We ran DFT (r2SCAN) on Co5Sc in F-43m, #216 and found that its saturation magnetization is 1.22 T and its spin polarization P at the Fermi energy is -74 %.
When AcFr2I6Na in Fm-3m, #225 is calculated with r2SCAN+rVV10 shifted to the HSE06 gap, the RI (long-wavelength limit) is 1.86, the electronic part of the relative permittivity (εel) is 3.47, the RI at 589 nm is 1.92, the constringence is 22, the direct absorption onset at α = 1 μm⁻¹ is 4.77 eV and the calculated absorption onset relative to the band gap is 0.26 eV.